First-principles data

LaIrRhSnP (space group No. 129), (100) surface plane, 8.2 Å thin film by DFT (LDA) -> calculated E_gap 0.0 eV
Fe4Pt3Pd2 (space group No. 12), (001) surface plane, 23.0 Å thin film by DFT-PBEsol -> calculated E_gap 0.0 eV
MgBe2P2 (space group No. 164), (11-20) surface plane, 5.4 Å thin film by DFT-HSE06 -> calculated E_gap 1.1 eV
Ti4IrAu (space group P4/mmm) by HSEsol -> calculated E_gap 0.0 eV
PdGeBi (space group No. 12), (100) surface plane, 4.4 Å thin film by DFT-PBEsol -> calculated E_gap 0.0 eV
Ba2SrAu6 (space group No. 191) by DFT-HSE06 -> calculated E_gap 0.0 eV
W2Co3Ni3 (space group No. 155), (10-10) surface plane, 3.9 Å thin film by DFT-r2SCAN -> calculated E_gap 0.0 eV
Cd3Hg2S2Te3 (space group No. 160), (11-20) surface plane, 4.4 Å thin film by DFT-HSE06 -> calculated E_gap 2.4 eV
TlHCl2 (space group No. 11) by HISS+SOC -> calculated E_gap 4.4 eV
Ti3Co2Ga3 (space group No. 189), (10-10) surface plane, 17.1 Å thin film by DFT-PBEsol -> calculated E_gap 0.0 eV
BaCuBi (space group P-6m2), (11-20) surface, 6.9 Å film by DFT-HSE06 -> calculated E_gap 0.4 eV
Co3Ni (space group No. 166), (11-20) surface plane, 3.7 Å thin film by DFT-HSE06 -> calculated E_gap 0.0 eV
CoAl5 (space group P-3m1), (10-10) surface, 4.9 Å film by DFT-HSE06 -> calculated E_gap 0.0 eV
ScAg2Zn (space group No. 99), (110) surface plane, 11.7 Å thin film by N12 -> calculated E_gap 0.0 eV
Ti3Mo5 (space group C2/m), (010) surface, 4.5 Å film by DFT-r2SCAN -> calculated E_gap 0.0 eV
Sc2As (space group No. 189) by MS-PBEl -> calculated E_gap 0.0 eV
bismuthinite (bismuth sulphide) by HSE06+D3 -> calculated E_gap 2.1 eV; vs lab value: band gap = 1.3 eV (direct)
Mn5Si (space group P4/mmm), (110) surface, 5.8 Å film by PBEsol+DMFT -> calculated E_gap 0.0 eV
TiP2O6F2 (space group No. 164) by HSE06+D3 -> calculated E_gap 4.1 eV
HgZn2Te3 (space group Cc) by DFT-HSE06 -> calculated E_gap 1.3 eV
MnFe2Ni4Ga (space group No. 38) by WC -> calculated E_gap 0.0 eV
TaMoRh8 (space group No. 65) by DFT-r2SCAN -> calculated E_gap 0.0 eV
Mg8ScPt6 (space group No. 148), (11-20) surface plane, 7.7 Å thin film by DFT-PBEsol -> calculated E_gap 0.0 eV
Ca2AgSbS4 (space group P2/m) by PBE0 -> calculated E_gap 2.4 eV
Pt3AuZn4 (space group P4/mmm), (110) surface, 8.1 Å film by DFT-PBEsol -> calculated E_gap 0.0 eV
CaPtPdIn (space group No. 216) by DFT-r2SCAN -> calculated E_gap 0.0 eV
CuP4 (space group No. 14) by HISS -> calculated E_gap 0.0 eV
LiBaP (space group No. 194), (11-20) surface plane, 4.5 Å thin film by HSEsol -> calculated E_gap 0.7 eV
HgS (mercury(II) sulfide) (space group No. 136), (101) surface plane, 14.4 Å thin film by DFT-PBEsol -> calculated E_gap 1.9 eV; vs lab value: bulk HgS (α (cinnabar, hexagonal), P3121): band gap = 2.0 eV
RbNa4I5 (space group C2/m) by HISS+SOC -> calculated E_gap 4.6 eV
Mg2IrZn2 (space group C2/c), (100) surface, 9.1 Å film by DFT-PBEsol -> calculated E_gap 0.0 eV
MgCdSSe (space group No. 156), (11-20) surface plane, 10.4 Å thin film by HSE12 -> calculated E_gap 3.5 eV